Crystal, Space group, Case, Method, Remark, Result, lab value
fcc aluminium, -, -, PBEsol, -, mass per unit volume 2.763 g/cm³; mean nearest-neighbour (NN) spacing 2.841 Å; unit-cell edge length a 4.018 Å; average of the 12 shortest interatomic distances from the Al site 2.841 Å, "density = 2.699 g/cm³ (99.996% Al), a = 4.05 Å"
3R-gallium monoselenide, -, under biaxial strain of -2% in the (0001) plane, PBE+D3(BJ), -, lowest q = 0 optical phonon frequency ν_opt (minus sign if imaginary) 54.92 cm-1, -
Ba1 O6 Pb1 Zr2, "I4mm, No. 107", under uniaxial strain of +1% in the [100] direction, PBEsol, doubtful, hole effective mass (harmonic mean over directions) 1.440 m_0, -
Zn4Se2STe, Pm, "+1.5% biaxial strain in the (010) plane, other dimensions held", Stillinger-Weber (force field), -, elastic strain energy 5.736 meV atom⁻¹; direction-averaged in-plane stress σip (positive for tension) 2.521 GPa, -
Hg1 Mg3 Se1 Te3, "R3m, No. 160", -, PBEsol, -, V/N 31.9 Å3/atom, -
Hf1 N5 Ti2 V2, "R3m, No. 160", under biaxial strain of +1.6% in the (0001) plane, PBE, -, "near-Fermi-level density of states (DOS, window half-width ≈ 0.2 eV) 0.643 states/eV per atom; elastic strain energy 6.095 meV atom⁻¹; direction-averaged in-plane stress σip (positive for tension) 6.079 GPa", -
Hf1 N4 Sn2, "Pm, No. 6", -, PBE, -, "mass per unit volume 6.718 g/cm³; mean nearest-neighbour (NN) spacing 2.055 Å; unit-cell edge length a 8.538 Å; b-axis lattice constant 3.496 Å; lattice parameter c 8.781 Å; ∠(a, c) of the conventional cell 117.1 deg", -
NbW2MoS8, Pmm2, -, r²SCAN+D3(BJ), -, ΔEf -1.06 eV/atom, -
Mo1 Nb3 O8, "C222, No. 21", -, PBEsol, -, "near-Fermi-level density of states (DOS, window half-width ≈ 0.4 eV) 0.171 states/eV per atom", -
O4 Sn3 Zn1, -, "ultrathin sheet, under an in-plane biaxial strain of +3%", r²SCAN+rVV10, doubtful, ionization energy 5.50 eV, -
As3 Mo1 Ta1 W1, "P6̄m2, No. 187", -, PET-OMAD-S (machine-learned potential), without LO-TO splitting, highest-frequency Γ mode without LO–TO splitting 295 cm-1, -
potassium germanium triiodide, "R3m, No. 160", -, LDA, -, V/N 37.7 Å3/atom, -